First-principles data

a free-standing (111) slab of polar orthorhombic (Pca21) ZrO2 with 6 cation layers (1 Si_Zr per 1×2 surface cell (92 Å²) in cation layer 1 from the P− surface, 2 × (OH⁻ on P+, H⁺ on P−) adsorbed per cell, polar axis ∥ [001]) was studied in r²SCAN+rVV10 (remark: not checked against measurements), where its mean CN_eff(Si) equals 4.0, its mean silicon bond length ⟨d⟩ equals 1.651 Å, its average Bader charge on the silicon atoms equals 3.19 e and its mean bond-vector change far from the dopant atoms equals 0.00 Å.